Simulation summary

Crystal, Symmetry, System, Functional, Remark, Quadrupole coupling eQVzz/h of ¹⁷O [MHz], Net spin on the atom (in its Voronoi cell) [electrons]
monoclinic HfO2, P21/c, "C on O's site next to Ti on Hf's site, charge -1, spin 1/2, on the O site with 4 Hf at a mean 2.20 Å, about C1 symmetry, nucleus: O with 3 Hf at 2.11 to 2.18 Å and 1 Ti at 2.31 Å, 2.55 Å from the atom with the most spin", r²SCAN on HSE06 geometries, this charge is never the stable one, -1.21, 0.064